DFT results

r2SCAN run on Cu3Zn2 (Fdd2, No. 43) finished: interband part of Im ε(ω) at a photon energy of 3 eV = 11, interband part of Im ε(ω) at a photon energy of 5 eV = 5.4
r2SCAN run on Ca3Ru4Ge4 (I-43m, No. 217) finished: interband part of Im ε(ω) at a photon energy of 3 eV = 12, interband part of Im ε(ω) at a photon energy of 5 eV = 11
r2SCAN run on PaTc2Al (P4/mmm, No. 123) finished: interband part of Im ε(ω) at a photon energy of 3 eV = 24, interband part of Im ε(ω) at a photon energy of 5 eV = 15
r2SCAN run on Sc4AuAlC2 (P-6m2, No. 187) finished: interband part of Im ε(ω) at a photon energy of 3 eV = 9.4, interband part of Im ε(ω) at a photon energy of 5 eV = 6.3
r2SCAN run on YPd4Al3 (R-3m, No. 166) finished: interband part of Im ε(ω) at a photon energy of 0.5 eV = 116, interband part of Im ε(ω) at a photon energy of 0.75 eV = 59, interband part of Im ε(ω) at a photon energy of 1 eV = 30, interband part of Im ε(ω) at a photon energy of 1.25 eV = 25, interband part of Im ε(ω) at a photon energy of 1.5 eV = 15, interband part of Im ε(ω) at a photon energy of 2 eV = 8.2
r2SCAN run on ScZn5 (P6/mmm) finished: interband part of Im ε(ω) at a photon energy of 3 eV = 19, interband part of Im ε(ω) at a photon energy of 5 eV = 6.5
r2SCAN run on BaZn3Ga2 (C2/m, No. 12) finished: interband part of Im ε(ω) at a photon energy of 3 eV = 18, interband part of Im ε(ω) at a photon energy of 5 eV = 4.3
r2SCAN run on Sc3TiSn2C2 (P3m1, No. 156) finished: interband part of Im ε(ω) at a photon energy of 0.5 eV = 44, interband part of Im ε(ω) at a photon energy of 0.75 eV = 24, interband part of Im ε(ω) at a photon energy of 1 eV = 21, interband part of Im ε(ω) at a photon energy of 1.25 eV = 19, interband part of Im ε(ω) at a photon energy of 1.5 eV = 22, interband part of Im ε(ω) at a photon energy of 2 eV = 17
r2SCAN run on MnPtCuZn (F-43m, No. 216) finished: interband part of Im ε(ω) at a photon energy of 3 eV = 13, interband part of Im ε(ω) at a photon energy of 5 eV = 6.3
r2SCAN run on CuAg3Zn12 (P4/mmm, No. 123) finished: interband part of Im ε(ω) at a photon energy of 3 eV = 6.9, interband part of Im ε(ω) at a photon energy of 5 eV = 3.0
r2SCAN run on Fe5B6 (Cmmm) finished: interband part of Im ε(ω) at a photon energy of 3 eV = 13, interband part of Im ε(ω) at a photon energy of 5 eV = 8.5
r2SCAN run on Ca2Mg3Zn (P63/mmc, No. 194) finished: interband part of Im ε(ω) at a photon energy of 0.5 eV = 73, interband part of Im ε(ω) at a photon energy of 0.75 eV = 65, interband part of Im ε(ω) at a photon energy of 1 eV = 49, interband part of Im ε(ω) at a photon energy of 1.25 eV = 32, interband part of Im ε(ω) at a photon energy of 1.5 eV = 24, interband part of Im ε(ω) at a photon energy of 2 eV = 9.3
r2SCAN run on Mg3Rh5Si2 (P4/mbm, No. 127) finished: interband part of Im ε(ω) at a photon energy of 3 eV = 8.7, interband part of Im ε(ω) at a photon energy of 5 eV = 6.2
r2SCAN run on CsRu2As2 (I4/mmm, No. 139) finished: interband part of Im ε(ω) at a photon energy of 3 eV = 9.6, interband part of Im ε(ω) at a photon energy of 5 eV = 4.1
r2SCAN+rVV10 run on Ca4ScSe5 (I4/mmm, No. 139) finished: interband part of Im ε(ω) at a photon energy of 0.5 eV = 0.04, interband part of Im ε(ω) at a photon energy of 0.75 eV = 10, interband part of Im ε(ω) at a photon energy of 1 eV = 4.6, interband part of Im ε(ω) at a photon energy of 1.25 eV = 2.0, interband part of Im ε(ω) at a photon energy of 1.5 eV = 0.79, interband part of Im ε(ω) at a photon energy of 2 eV = 0.42
r2SCAN run on Sc3HgO (Pm-3m, No. 221) finished: interband part of Im ε(ω) at a photon energy of 3 eV = 6.2, interband part of Im ε(ω) at a photon energy of 5 eV = 15
r2SCAN run on LaY3Ag4 (P4/mmm, No. 123) finished: interband part of Im ε(ω) at a photon energy of 3 eV = 8.1, interband part of Im ε(ω) at a photon energy of 5 eV = 5.9
r2SCAN run on LaRuAl (Pnma, No. 62) finished: interband part of Im ε(ω) at a photon energy of 3 eV = 15, interband part of Im ε(ω) at a photon energy of 5 eV = 7.3
r2SCAN run on TiNiAl2 (P4/mmm) finished: interband part of Im ε(ω) at a photon energy of 3 eV = 15, interband part of Im ε(ω) at a photon energy of 5 eV = 10
r2SCAN run on ScCu2 (I4/mmm, No. 139) finished: interband part of Im ε(ω) at a photon energy of 3 eV = 11, interband part of Im ε(ω) at a photon energy of 5 eV = 10
r2SCAN run on MgNb5Ru6 (Immm, No. 71) finished: interband part of Im ε(ω) at a photon energy of 3 eV = 28, interband part of Im ε(ω) at a photon energy of 5 eV = 14
r2SCAN run on Sc3Au4Zn (P4/mmm, No. 123) finished: interband part of Im ε(ω) at a photon energy of 3 eV = 10, interband part of Im ε(ω) at a photon energy of 5 eV = 7.3
r2SCAN run on Tm4Ni13C4 (Cmmm, No. 65) finished: interband part of Im ε(ω) at a photon energy of 0.5 eV = 72, interband part of Im ε(ω) at a photon energy of 0.75 eV = 49, interband part of Im ε(ω) at a photon energy of 1 eV = 34, interband part of Im ε(ω) at a photon energy of 1.25 eV = 27, interband part of Im ε(ω) at a photon energy of 1.5 eV = 23, interband part of Im ε(ω) at a photon energy of 2 eV = 19
r2SCAN run on Ta5Mn4Rh (P4/mmm) finished: interband part of Im ε(ω) at a photon energy of 0.5 eV = 64, interband part of Im ε(ω) at a photon energy of 0.75 eV = 47, interband part of Im ε(ω) at a photon energy of 1 eV = 24, interband part of Im ε(ω) at a photon energy of 1.25 eV = 25, interband part of Im ε(ω) at a photon energy of 1.5 eV = 26, interband part of Im ε(ω) at a photon energy of 2 eV = 31
r2SCAN run on La2Mg6Sn3 (P-62m) finished: interband part of Im ε(ω) at a photon energy of 0.5 eV = 11, interband part of Im ε(ω) at a photon energy of 0.75 eV = 22, interband part of Im ε(ω) at a photon energy of 1 eV = 25, interband part of Im ε(ω) at a photon energy of 1.25 eV = 30, interband part of Im ε(ω) at a photon energy of 1.5 eV = 33, interband part of Im ε(ω) at a photon energy of 2 eV = 27
r2SCAN run on MnCuAu (I4mm) finished: interband part of Im ε(ω) at a photon energy of 0.5 eV = 37, interband part of Im ε(ω) at a photon energy of 0.75 eV = 16, interband part of Im ε(ω) at a photon energy of 1 eV = 7.5, interband part of Im ε(ω) at a photon energy of 1.25 eV = 8.9, interband part of Im ε(ω) at a photon energy of 1.5 eV = 9.3, interband part of Im ε(ω) at a photon energy of 2 eV = 11
r2SCAN run on Mg2NiRh2PdZn2 (P-4m2, No. 115) finished: interband part of Im ε(ω) at a photon energy of 0.5 eV = 21, interband part of Im ε(ω) at a photon energy of 0.75 eV = 23, interband part of Im ε(ω) at a photon energy of 1 eV = 25, interband part of Im ε(ω) at a photon energy of 1.25 eV = 26, interband part of Im ε(ω) at a photon energy of 1.5 eV = 23, interband part of Im ε(ω) at a photon energy of 2 eV = 18
r2SCAN run on YMgAlGe2 (P3m1) finished: interband part of Im ε(ω) at a photon energy of 0.5 eV = 1.4, interband part of Im ε(ω) at a photon energy of 0.75 eV = 0.49, interband part of Im ε(ω) at a photon energy of 1 eV = 7.4, interband part of Im ε(ω) at a photon energy of 1.25 eV = 18, interband part of Im ε(ω) at a photon energy of 1.5 eV = 19, interband part of Im ε(ω) at a photon energy of 2 eV = 16
r2SCAN run on SrCa4Zn5 (P4/mmm, No. 123) finished: interband part of Im ε(ω) at a photon energy of 3 eV = 5.3, interband part of Im ε(ω) at a photon energy of 5 eV = 4.2
r2SCAN+rVV10 run on SrCaSn2As2 (P4mm) finished: interband part of Im ε(ω) at a photon energy of 3 eV = 9.9, interband part of Im ε(ω) at a photon energy of 5 eV = 8.8
r2SCAN run on Zr6AgIn (Pm-3, No. 200) finished: interband part of Im ε(ω) at a photon energy of 3 eV = 9.6, interband part of Im ε(ω) at a photon energy of 5 eV = 6.7
r2SCAN run on Ti2MnRu (Fm-3m, No. 225) finished: interband part of Im ε(ω) at a photon energy of 0.5 eV = 41, interband part of Im ε(ω) at a photon energy of 0.75 eV = 41, interband part of Im ε(ω) at a photon energy of 1 eV = 24, interband part of Im ε(ω) at a photon energy of 1.25 eV = 31, interband part of Im ε(ω) at a photon energy of 1.5 eV = 31, interband part of Im ε(ω) at a photon energy of 2 eV = 22